Calculated properties

According to PBEsol, wurtzite GaN with 8.33% Ca and 8.33% Si on the cation sublattice ((0001) film, biaxial strain ε = +2%, one quasi-random cation arrangement in a Ga40Ca4Si4N48 cell) (remark: not checked against measurements) has a k_t^2 of 3.8 %.
According to r2SCAN+rVV10, wurtzite Zn0.67Mg0.33O with Hf on 2.08% of the cation sites and compensating vacancies on 2.08% of the cation sites (stress-free, one quasi-random Zn30Mg16HfO48 cell) (remark: not checked against measurements) has a k_t^2 of 24.2 %.
According to r²SCAN, wurtzite AlN with 12.5% Mg and 12.5% Sn on the cation sublattice (stress-free, Al36Mg6Sn6N48 SQS supercell, one configuration) (remark: the same calculation in r2SCAN+rVV10 missed its lab check) has a k_t^2 of 7.9 %.
According to r²SCAN, gallium-doped wurtzite Al0.83Sc0.17N (8.33% of cation sites) (stress-free, Al36Sc8Ga4N48 SQS supercell, one configuration) (remark: the same calculation in r2SCAN+rVV10 missed its lab check) has a k_t^2 of 10.2 %.
According to r²SCAN, yttrium-doped wurtzite AlN (33.3% of cation sites) ((0001) film, biaxial strain ε = -2%, one quasi-random cation arrangement in an Al32Y16N48 cell) (remark: the same calculation in r2SCAN+rVV10 missed its lab check) has a k_t^2 of 8.0 %.
According to r²SCAN, erbium-doped wurtzite AlN (4.17% of cation sites) (stress-free, Al46Er2N48 SQS supercell, one configuration) (remark: the same calculation in r2SCAN+rVV10 missed its lab check) has a k_t^2 of 7.2 %.
At the PBEsol level, wurtzite AlN with Mg on 16.7% of the cation sites and Zr on 16.7% of the cation sites ((0001) film at +3% biaxial strain, one quasi-random Al32Mg8Zr8N48 cell) (remark: the same calculation in r2SCAN+rVV10 missed its lab check) shows a k_t^2 of 40.4 %.
At the LDA level, lutetium-doped wurtzite AlN (8.33% of cation sites) ((0001) film, biaxial strain ε = +1%, one quasi-random cation arrangement in an Al44Lu4N48 cell) (remark: the same calculation in r2SCAN+rVV10 missed its lab check) shows a k_t^2 of 13.8 %.
According to LDA, wurtzite GaN with Dy on 8.33% of the cation sites (stress-free, one quasi-random Ga44Dy4N48 cell) (remark: not checked against measurements) has a k_t^2 of 3.4 %.
At the r2SCAN+rVV10 level, wurtzite Al0.67Sc0.33N with 4.17% Mg and 4.17% Hf on the cation sublattice (stress-free, Al28Sc16Hf2Mg2N48 SQS supercell, one configuration) (remark: this method missed its lab check) shows a k_t^2 of 24.7 %.
At the LDA level, wurtzite AlN with 12.5% Mg and 12.5% Ti on the cation sublattice (stress-free, Al36Mg6Ti6N48 SQS supercell, one configuration) (remark: the same calculation in r2SCAN+rVV10 missed its lab check) shows a k_t^2 of 14.7 %.
At the HSE06 level, wurtzite GaN with 4.17% Zn and 4.17% Si on the cation sublattice (stress-free, Ga44Zn2Si2N48 SQS supercell, one configuration) (remark: not checked against measurements) shows a k_t^2 of 1.6 %.
At the PBEsol level, dysprosium-doped wurtzite AlN (4.17% of cation sites) (stress-free, Al46Dy2N48 SQS supercell, one configuration) (remark: the same calculation in r2SCAN+rVV10 missed its lab check) shows a k_t^2 of 8.3 %.
According to LDA, wurtzite AlN with Zn on 8.33% of the cation sites and Ge on 8.33% of the cation sites (stress-free, one quasi-random Al40Zn4Ge4N48 cell) (remark: the same calculation in r2SCAN+rVV10 missed its lab check) has a k_t^2 of 6.5 %.
According to LDA, wurtzite AlN with 8.33% Zn and 8.33% Zr on the cation sublattice ((0001) film, biaxial strain ε = -3%, one quasi-random cation arrangement in an Al40Zn4Zr4N48 cell) (remark: the same calculation in r2SCAN+rVV10 missed its lab check) has a k_t^2 of 4.7 %.
At the LDA level, lutetium-doped wurtzite GaN (16.7% of cation sites) ((0001) film, biaxial strain ε = -1%, one quasi-random cation arrangement in a Ga40Lu8N48 cell) (remark: not checked against measurements) shows a k_t^2 of 3.2 %.
According to PBEsol, wurtzite GaN with Li on 2.08% of the cation sites and Zr on 4.17% of the cation sites (stress-free, one quasi-random Ga45Zr2LiN48 cell) (remark: not checked against measurements) has a k_t^2 of 2.3 %.
According to r²SCAN, wurtzite GaN with Mg on 2.08% of the cation sites and O on 2.08% of the anion sites (stress-free, Ga47MgN47O SQS supercell, one configuration) (remark: not checked against measurements) has a k_t^2 of 1.5 %.
According to r²SCAN, wurtzite AlN with Ca on 16.7% of the cation sites and Si on 16.7% of the cation sites ((0001) film at -3% biaxial strain, one quasi-random Al32Ca8Si8N48 cell) (remark: the same calculation in r2SCAN+rVV10 missed its lab check; functionals disagree widely) has a k_t^2 of 0.1 %.
At the LDA level, wurtzite AlN with Sc on 29.2% of the cation sites (stress-free, one quasi-random Al34Sc14N48 cell) (remark: the same calculation in r2SCAN+rVV10 missed its lab check) shows a k_t^2 of 21.4 %.
At the r²SCAN level, wurtzite Al0.67Sc0.33N with Zn on 8.33% of the cation sites and Si on 8.33% of the cation sites (stress-free, one quasi-random Al24Sc16Si4Zn4N48 cell) (remark: the same calculation in r2SCAN+rVV10 missed its lab check) shows a k_t^2 of 17.8 %.
According to r2SCAN+rVV10, wurtzite ZnO with Ca on 8.33% of the cation sites ((0001) film at +3% biaxial strain, one quasi-random Zn44Ca4O48 cell) (remark: not checked against measurements) has a k_t^2 of 23.0 %.
According to r2SCAN+rVV10, wurtzite AlN with 8.33% Ca and 8.33% Si on the cation sublattice ((0001) film, biaxial strain ε = -3%, one quasi-random cation arrangement in an Al40Ca4Si4N48 cell) (remark: this method missed its lab check) has a k_t^2 of 2.6 %.
At the HSE06 level, wurtzite GaN with 8.33% Sr and 8.33% Ge on the cation sublattice (stress-free, Ga40Sr4Ge4N48 SQS supercell, one configuration) (remark: not checked against measurements) shows a k_t^2 of 1.6 %.
At the HSE06 level, wurtzite GaN with 12.5% Zn and 12.5% Sn on the cation sublattice (stress-free, Ga36Zn6Sn6N48 SQS supercell, one configuration) (remark: not checked against measurements) shows a k_t^2 of 2.1 %.
According to r2SCAN+rVV10, wurtzite GaN ((0001) film at +3% biaxial strain) (remark: not checked against measurements) has a k_t^2 of 3.8 %.
According to PBEsol, yttrium-doped wurtzite AlN (8.33% of cation sites) with dopants only in alternate basal planes (no applied stress or strain, modeled with an Al44Y4N48 cell) (remark: the same calculation in r2SCAN+rVV10 missed its lab check) has a k_t^2 of 8.9 %.
At the PBEsol level, magnesium-doped wurtzite ZnO (66.7% of cation sites) ((0001) film, biaxial strain ε = -3%, one quasi-random cation arrangement in a Mg32Zn16O48 cell) (remark: not checked against measurements) shows a k_t^2 of 7.9 %.
According to r2SCAN+rVV10, wurtzite GaN with Mg on 16.7% of the cation sites and Si on 16.7% of the cation sites ((0001) film at +2% biaxial strain, one quasi-random Ga32Mg8Si8N48 cell) (remark: not checked against measurements) has a k_t^2 of 4.7 %.
At the r²SCAN level, wurtzite AlN with Zn on 4.17% of the cation sites and Sn on 4.17% of the cation sites (stress-free, one quasi-random Al44Zn2Sn2N48 cell) (remark: the same calculation in r2SCAN+rVV10 missed its lab check) shows a k_t^2 of 6.2 %.
According to PBEsol, wurtzite AlN with Zn on 16.7% of the cation sites and Ti on 16.7% of the cation sites ((0001) film at -2% biaxial strain, one quasi-random Al32Zn8Ti8N48 cell) (remark: the same calculation in r2SCAN+rVV10 missed its lab check) has a k_t^2 of 3.6 %.
According to r2SCAN+rVV10, gadolinium-doped wurtzite AlN (16.7% of cation sites) ((0001) film, biaxial strain ε = -1%, one quasi-random cation arrangement in an Al40Gd8N48 cell) (remark: this method missed its lab check) has a k_t^2 of 5.7 %.